Nb5Co4Ru2Pt (Imm2) by SevenNet-0 (machine-learned potential) (remark: doubtful: the cell and its end members may not have kept one structure) -> energy of mixing from Nb5Ru6Pt and Nb5Co6Pt in the Immm structure -0.522 meV/atom